Simulation summary

A substitutional In impurity at the Co site in defect chalcopyrite cobalt thiogallate (x_In = 12.5%) was studied in HSE06 hybrid DFT, where its theoretical largest gap near E_F equals 2.690 eV, its theoretical HOMO-LUMO gap equals 0.037 eV, its net spin magnetization integrated over the cell equals 20 Bohr magnetons and its maximum site-projected spin moment equals 2.588 Bohr magnetons.
Within r2SCAN meta-GGA, GaAg3 (space group Pm-3m, #221) is found to have a N(E) within ~0.4 eV of E_F of 0.320 states/eV per atom.
MnCuO2 (space group I4122) was studied in rMS-RPBEl (remark: doubtful: it includes the strain energy of another functional's geometry), where its energy of mixing ΔE_mix (reference states: CuO and MnO, both in space group P42/mmc) equals -86.53 meV atom⁻¹.
Within PET-MAD-S 1.6 (machine-learned potential), YPd2ZnGa2 (space group P-3m1, #164) is found to have a ΔE_f of -0.7 eV atom⁻¹.
Within HSE06 hybrid DFT, a sheet of Ti2ZrMoTe8 (space group P2/m, #10) (2L) (remark: not the ground state) is found to have a net magnetic moment μ of 0.2 μ_B/atom.
Within DFT (PBEsol), CaPt2Ga2 (space group I4/mmm) is found to have a ΔE_f of -0.8 eV atom⁻¹.
Within SevenNet-l3i5 (machine-learned potential), the (100) surface of AgZn2AlSe4 (space group I-42m, #121) (5.8 Å thick) is found to have a surface formation energy of 0.5 J/m².
Pt2Ag7 (space group P-62m, #189) was studied in DFT (PBEsol), where its N(E) within ~0.4 eV of E_F equals 0.381 states/eV per atom.
The (101) surface of TaNbC2 (space group I41/amd) (4.0 Å film) was studied in r²SCAN+SOC, where its work function equals 3.3 eV.
A substitutional Pt impurity at the Au site (next to 6 Au, 6 La and 2 Sr) in SrLa5Au6 (space group C2/m, #12) (substitution level 1/18) was studied in WC, where its N(E) within ~0.4 eV of E_F equals 0.836 states/eV per atom.
Within HSE06 hybrid DFT, a (10-10) film of Y3PdAl3Si2 (~12 Å thick, indexed on the ordered crystal's axes, outermost Y replaced by La) is found to have a theoretical VBM–CBM gap of 0.0 eV.
Ni9Pb2Ge (space group P-3m1, #164) was studied in DFT (PBEsol), where its atomic volume equals 12 Å³/atom.